Simulation summary

[transition-state theory on HSE06-D3(BJ)//r2SCAN+rVV10 with a CCSD(T) cluster correction] α-cristobalite SiO2(101) with a single-silanol density of 4.9 nm⁻², reaction Ge-O-H* + SiCl4 → Ge-O-SiCl3* + HCl (next cycle's ligand exchange; following O-H* + GeCl4 → O-GeCl3* + HCl and then O-GeCl3* + H2O → O-GeCl2(OH)* + HCl and then O-GeCl2(OH)* + H2O → O-GeCl(OH)2* + HCl and then O-GeCl(OH)2* + H2O → O-Ge(OH)3* + HCl; the grafted Ge is bonded to one O of the surface), simulation cell of area 1.63 nm² (remark: r2SCAN+rVV10 missed its lab check on barriers; a lower path may exist): log10 of the rate constant of crossing the barrier in s⁻¹ (from the adsorbed state, 300 °C) = 4.1, log10 of the rate constant of crossing the barrier in s⁻¹ (from the adsorbed state, 400 °C) = 5.3
[r2SCAN] monoclinic Hf0.5Zr0.5O2, space group P21/c, with Sc on 9.38% and P on 9.38% of cation sites, fully relaxed, single Hf13Zr13Sc3P3O64 SQS: mean static permittivity (at fixed strain) = 18.6, lowest principal static permittivity (at fixed strain) = 15.3, middle principal static permittivity (at fixed strain) = 17.0, highest principal static permittivity (at fixed strain) = 23.3